[a collision-limit estimate on PBE0-D3(BJ)] gas-phase reaction NbF4Cl → NbF4 + Cl (remark: not checked against measurements): upper-limit estimate of log10(k∞ / s⁻¹) at T = 200 °C = -21.7, upper-limit estimate of log10(k∞ / s⁻¹) at T = 300 °C = -14.9, upper-limit estimate of log10(k∞ / s⁻¹) at T = 400 °C = -10.2
[r²SCAN] C54 TiSi2(001) with one adsorbed Al atom per cell, 157 Å² surface cell, with a the shortest axis and c the longest (remark: the bare face reconstructs in this cell): mean Si–Al bond distance across the interface between added atoms and substrate = 2.43 Å, mean Ti–Al bond distance across the interface between added atoms and substrate = 3.03 Å
[rev-vdW-DF2] bond scission of adsorbed CHOH that gives CH* and OH* on the Al-terminated (100) surface of RuAl (remark: this method missed its lab check): reaction barrier measured from the adsorbed reactant = 0.04 eV
[r2SCAN+rVV10//rev-vdW-DF2] reaction Rh(acac)(CO)2* + H* → Rh(CO)2* + Hacac* on Rh(111), Hacac: acetylacetone (enol), acac: acetylacetonate (remark: the same calculation in rev-vdW-DF2 missed its lab check; the saddle is only one stage's, and another may be higher; DFT didn't follow the whole path; the slab's lower magnetic state isn't used): activation energy relative to the separately adsorbed reactants = 1.44 eV
[transition-state theory on r2SCAN+rVV10] bare ruthenium(0001), reaction Ru(tmm)(CO)3 → Ru(tmm)(CO)2* + CO* (Ru(tmm)(CO)3 = tricarbonyl(trimethylenemethane)ruthenium) at a full inhibitor layer of ethanethiol (bound by EtSH → C2H5S* + ½ H2; 6.3 per nm²), lateral cell area 1.57 nm², under 10 Pa of gas (remark: not checked against measurements; a higher saddle may lie on the way; a spectator ligand has slipped on or left its metal; an unconfirmed saddle; the inhibitors move aside, over an unknown barrier; the product can fall back, so it assumes a further step that takes 1 s; with estimated vibrations): log10(r_net / s⁻¹) per site at 150 °C, competing reactions neglected = -37.2, log10(r_net / s⁻¹) per site at 250 °C, competing reactions neglected = -32.9, log10(r_net / s⁻¹) per site at 350 °C, competing reactions neglected = -29.9
[LDA] Mg-doped wurtzite ZnO with Mg on 16.7% of cation sites, (0001) film, in-plane biaxial strain -3%, a single quasi-random Zn40Mg8O48 configuration (remark: not checked against measurements): lattice parameter a = 3.099 Å, c lattice parameter = 5.294 Å
[r²SCAN] wurtzite GaN with Y on 16.7% of the cation sites, (0001) film at 0% biaxial strain, one quasi-random Ga40Y8N48 cell (remark: not checked against measurements): static dielectric constant perpendicular to c at fixed strain = 10.71, ε∥(0) for E ∥ c at fixed strain = 12.65
[r²SCAN] amorphous ternary oxide containing indium and zinc in a mole ratio of 2 to 1, O atom (bonded to 2 In and 2 Zn; 3.36 Å from the defect) at interstitial H (charge +1; as a hydroxyl; nearest metals Zn at 2.4 Å, In at 2.7 Å, In at 2.7 Å, Zn at 2.8 Å and In at 2.9 Å) (remark: such values missed their lab check; a learned potential made the glass; includes a lasting rearrangement of the glass): ¹⁷O quadrupolar coupling constant C_Q = -3.32 MHz, electric field gradient asymmetry parameter = 0.19
[ωB97M-V/SMD//B3LYP-D4 with no outer waters] [VO(H2O2)(O2)2]⁻(aq), roughly pentagonal pyramidal, singlet, ligand bound by 4 O and 1 OH, protonated at O and coordinated O; ligand, in any protonation state: peroxide: V charge in Knizia's intrinsic atomic orbital scheme = 1.36 e, Σq_IAO over the H2O2 ligand = 0.14 e, IAO ligand charge q(O2), mean per ligand = -0.93 e, intrinsic atomic orbital (IAO) partial charge of the oxo ligand = -0.63 e, IAO partial charge of the most positively charged hydrogen atom = 0.451 e
[LAK] F_O substitutional defect in an Ru(0001)/amorphous HfO2/Ru(0001) metal-insulator-metal stack, in the a-HfO2 dielectric, 9.1 Å from the terminating plane of the electrode at interface 1, first shell of 3 Hf, density per area 10.5×10¹³ cm⁻² (remark: one site in one model; includes a wider rearrangement of the stack; not checked against measurements): formation energy at the metal gate Fermi level, chemical potentials from F2 and O2 molecules = -1.34 eV
[r2SCAN+rVV10] non-crystalline SiO2 with 4.1 surface OH per nm², reaction (O)2HfCl2* + H2O → (O)2HfCl(OH)* + HCl (co-reactant's ligand exchange; following O-H* + HfCl4 → O-HfCl3* + HCl and then O-H* + O-HfCl3* → (O)2HfCl2* + HCl; the grafted Hf is bonded to two O and one OH of the surface), surface supercell of 1.45 nm² (remark: not checked against measurements; one patch of a glass that a learned potential made): adsorption energy before reaction, E(adsorbed) − E(separated) = -1.14 eV, ΔE_rxn from the separated reactants to the separated products = 0.35 eV, reaction energy from separated reactants to separated products, best site found = 0.26 eV, ΔE_rxn from the separated reactants to the adsorbed products, prior to desorption = -0.25 eV, desorption energy of the volatile product = 0.60 eV
[PBE0-D3(BJ)//ωB97X-D3(BJ)] gas-phase dissociative ionization e⁻ + ScH(OMe)2 → Sc(OMe)2⁺ + H + 2 e⁻ (remark: not checked against measurements): 0 K thermochemical limit for the reaction = 8.61 eV
[ωB97M(2)//PBE0-D3(BJ)] gas-phase reaction GaH2(SH) → GaH + H2S (remark: not checked against measurements): enthalpy of activation at 298 K (one step) = 245.1 kJ mol⁻¹
[ωB97M-V//ωB97X-D3(BJ)] gas-phase dissociation StBu⁻ → (CH3)2CS + CH3⁻, parent molecule: tert-butanethiyl radical (remark: not checked against measurements): 0 K dissociation energy = 3.34 eV
[TASK] O-vacancy defect near the interface of an amorphous HfO2 film on amorphous Al2O3, site in the amorphous Al2O3 film, 3.1 Å off interface 2, CN = 3 (Al) (remark: one site in one model; shallow levels aren't counted; the defect moves or rebonds away from this site; a lower structure may be missing): stable charge state at the a-HfO2 VBM = 2 e, stable defect charge for the Fermi level at the bottom of the conduction band of amorphous HfO2 = 0.00 e
[HSE06-D3//r2SCAN+rVV10] atomic O adsorbed on hydroxylated β-Ga2O3(010), with 5.8 terminal OH and 5.8 bridging OH per nm², coverage 0.73 per nm², reacted: O2H (with OH from the surface, on Ga) (remark: not checked against measurements; other products may be lower): reactive adsorption energy E_ads vs. gas-phase adsorbate (more negative = stronger binding) = -1.74 eV
[B2GP-PLYP-D3(BJ)//ωB97X-D3(BJ)] the gas-phase dissociation Si(NH2)(NMe2)3 → Si(NH2)(NMe2)2 + NMe2 (remark: not checked against measurements): ΔE_diss(0 K) = 4.22 eV
[r2SCAN+rVV10] Si(100)-(2×1):H with one H per dimer atom, full inhibitor layer of ethanol (bound by EtOH → C2H5O* + H*, opening a bond of the surface), supercell area 1.18 nm², surface density 3.4 molecules per nm² (remark: this layer may not form): highest occupied level of the slab relative to vacuum = -4.52 eV, E_LUMO of the slab relative to E_vac = -2.81 eV
[ωB97M-V/SMD//B3LYP-D4] the third intermediate in the aqueous cleavage of the Si-N bond of Si(NH2)2(OH)-NHSiH3 (a cluster model of silicon nitride) by water (helped by F⁻), 3 further explicit waters, etchant at 1 mol/L, associative path; at this point: adduct: Wiberg bond index of the Si–N bond to the leaving group = 0.44, partial charge on the central Si from IAO population analysis = 1.77 e, q_IAO(leaving N) = -0.97 e
[HSE06] V_N–H complex near the Si(001)/Si3N4 interface, 0.1 Å deep in Si, measured from interface 1 (remark: one site in one model; this method missed its lab check): a_iso (29Si, atom with the most spin, q = +1) = -45.0 MHz
[G0W0@r2SCAN + r2SCAN+rVV10 relaxation energies] hexagonal boron nitride, O interstitial (remark: a lower state may be missing; the host's gap may be too narrow; not converged with the cell's size; not checked against measurements): acceptor ionization energy (0/−) = 2.92 eV, ε(−/2−) − Ev = 2.93 eV
[PBEsol + Boltzmann transport with a constant relaxation time] KHg2-type SrAl2, after r2SCAN structural relaxation, unit cell with a < c < b (remark: the same calculation in r2SCAN missed its lab check on Hall coefficients for a constant mean free path; a component's sign depends on the scattering that is assumed; so anisotropic that a polycrystal's value can lie far from the mean): weak-field ordinary Hall coefficient at 295 K with the magnetic field along the a axis = 1.65 ×10⁻¹⁰ m³/C, initial slope dρ_H/dB of the ordinary Hall resistivity for B ∥ b at 295 K (negative if electron-like) = 13.6 ×10⁻¹⁰ m³/C, low-field ordinary RH (295 K, H ∥ c) = 1.57 ×10⁻¹⁰ m³/C, ordinary Hall coefficient R0 in the weak-field limit at 295 K, averaged over directions (negative for electron-like carriers) = 5.60 ×10⁻¹⁰ m³/C
[r2SCAN+rVV10] amorphous Si2N2O, over 5 cells of 110 atoms (remark: a learned potential made the glass): calculated median Eg(Γ), incl. tail states = 3.74 eV
[LDA] cation-deficient wurtzite AlN with 2.08% of cation sites vacant to compensate Hf on 6.25% of cation sites, (0001) growth plane, +1% biaxial strain, one quasi-random Al44Hf3N48 simulation cell, free of domain walls (remark: not checked against measurements): C11 = 344 GPa, C12 = 130 GPa, C13 = 114 GPa, C33 = 279 GPa, C44 = 110 GPa